Calculated properties

According to GGA-PBEsol, CeAlSn in I41md (-2.4% biaxial strain in the (001) plane) has a calculated bandgap of 0.00 eV. At the vdW-DF-cx level, tetragonal NiFeMn in I4mm, No. 107 shows a calculated bandgap of 0.00 eV.